Calculated properties

Within DFT-PBEsol, Cu on Si's site in NiSi2 (space group Fm-3m) (remark: not checked against measurements; the real crystal may never be dilute in its defects) is found to have a defect formation energy relative to the lowest-energy Cu site at the Ni-rich limit where a native defect becomes spontaneous of 0.00 eV, a defect formation energy relative to the lowest-energy Cu site at the Si-rich limit where a native defect becomes spontaneous of 0.64 eV and a defect formation energy relative to the lowest-energy Cu site, with chemical potentials halfway between their extremes of 0.00 eV.
Copper replacing aluminum (CuAl) in tetragonal Al₃Ti (space group I4/mmm) (the 2b Al site, D022 structure) was studied in DFT-PBEsol (remark: not checked against measurements), where its defect formation energy relative to the lowest-energy Cu site at the Al-rich limit where a native defect becomes spontaneous equals 1.35 eV, its defect formation energy relative to the lowest-energy Cu site at the Ti-rich limit where a native defect becomes spontaneous equals 0.39 eV and its defect formation energy relative to the lowest-energy Cu site, with chemical potentials halfway between their extremes equals 0.39 eV.
Cu on Si's site in TaSi2 (space group P6222) was studied in DFT-PBEsol (remark: not checked against measurements), where its defect formation energy relative to the lowest-energy Cu site at the Ta-rich limit where a native defect becomes spontaneous equals 0.00 eV, its defect formation energy relative to the lowest-energy Cu site at the Si-rich limit where a native defect becomes spontaneous equals 1.87 eV and its defect formation energy relative to the lowest-energy Cu site, with chemical potentials halfway between their extremes equals 0.00 eV.
Within RPBE, interstitial copper (Cuᵢ) in cubic CoSi₂ (space group Fm3̄m) (remark: not checked against measurements) is found to have a defect formation energy relative to the lowest-energy Cu site at the Co-rich limit where a native defect becomes spontaneous of 0.29 eV, a defect formation energy relative to the lowest-energy Cu site at the Si-rich limit where a native defect becomes spontaneous of 1.20 eV and a defect formation energy relative to the lowest-energy Cu site, with chemical potentials halfway between their extremes of 0.75 eV.
Within RPBE, copper replacing scandium (CuSc) in cubic Al₃Sc (space group Pm3̄m) (remark: not checked against measurements) is found to have a defect formation energy relative to the lowest-energy Cu site at the Al-rich limit where a native defect becomes spontaneous of 0.07 eV, a defect formation energy relative to the lowest-energy Cu site at the Sc-rich limit where a native defect becomes spontaneous of 3.04 eV and a defect formation energy relative to the lowest-energy Cu site, with chemical potentials halfway between their extremes of 1.56 eV.
Copper replacing silicon (CuSi) in orthorhombic NiSi (space group Pnma) was studied in RPBE (remark: not checked against measurements), where its defect formation energy relative to the lowest-energy Cu site at the Ni-rich limit where a native defect becomes spontaneous equals 0.00 eV, its defect formation energy relative to the lowest-energy Cu site at the Si-rich limit where a native defect becomes spontaneous equals 2.28 eV and its defect formation energy relative to the lowest-energy Cu site, with chemical potentials halfway between their extremes equals 0.41 eV.
Copper replacing nickel (CuNi) in orthorhombic Ni₂Si (space group Pnma) (the 4c Ni site whose nearest neighbor is Si at 2.29 Å) was studied in DFT (r2SCAN) (remark: not checked against measurements), where its defect formation energy relative to the lowest-energy Cu site at the Ni-rich limit where a native defect becomes spontaneous equals 1.15 eV, its defect formation energy relative to the lowest-energy Cu site at the Si-rich limit where a native defect becomes spontaneous equals 0.14 eV and its defect formation energy relative to the lowest-energy Cu site, with chemical potentials halfway between their extremes equals 0.14 eV.
Copper replacing silicon (CuSi) in orthorhombic ZrSi₂ (space group Cmcm) (the 4c Si site whose nearest neighbor is Si at 2.60 Å) was studied in DFT-PBEsol (remark: not checked against measurements), where its defect formation energy relative to the lowest-energy Cu site at the Zr-rich limit where a native defect becomes spontaneous equals 0.00 eV, its defect formation energy relative to the lowest-energy Cu site at the Si-rich limit where a native defect becomes spontaneous equals 0.80 eV and its defect formation energy relative to the lowest-energy Cu site, with chemical potentials halfway between their extremes equals 0.00 eV.
Copper replacing silicon (CuSi) in cubic Mo₃Si (space group Pm3̄n) was studied in DFT (r2SCAN) (remark: not checked against measurements), where its defect formation energy relative to the lowest-energy Cu site at the Mo-rich limit where a native defect becomes spontaneous equals 0.00 eV, its defect formation energy relative to the lowest-energy Cu site at the Si-rich limit where a native defect becomes spontaneous equals 0.95 eV and its defect formation energy relative to the lowest-energy Cu site, with chemical potentials halfway between their extremes equals 0.00 eV.
Within DFT-PBEsol, copper replacing ruthenium (CuRu) in cubic RuAl (space group Pm3̄m) (remark: not checked against measurements) is found to have a defect formation energy relative to the lowest-energy Cu site at the Ru-rich limit where a native defect becomes spontaneous of 0.13 eV, a defect formation energy relative to the lowest-energy Cu site at the Al-rich limit where a native defect becomes spontaneous of 0.00 eV and a defect formation energy relative to the lowest-energy Cu site, with chemical potentials halfway between their extremes of 0.00 eV.